Simulation summary

| compound | case | method | remark | log10(θ) at adsorption-desorption equilibrium for the intact molecule, 250 °C, reactions ignored |
|---|---|---|---|---|
| bare copper(111) | bis(ethylcyclopentadienyl)ruthenium adsorbed on a full inhibitor layer of butylamine (bound by BuNH2 → C4H10N* + ½ H2; 6.1 per nm²), less one molecule per cell,, 1.48 nm² surface unit cell, gas-phase pressure of 10 Pa | transition-state theory on rev-vdW-DF2//r2SCAN+rVV10 | not checked against measurements; with estimated vibrations | -8.7 |